Computed values

formula & space group & functional & remark & mixing enthalpy with respect to R3m Bi2Sb2S3Te3 and R3m Bi2Sb2S3Se3 [meV atom⁻¹] \\
\hline
Bi2Sb2S3TeSe2 & Pm & HSE06+D3(BJ) & doubtful: it includes the strain energy of another functional's geometry & 4.149 \\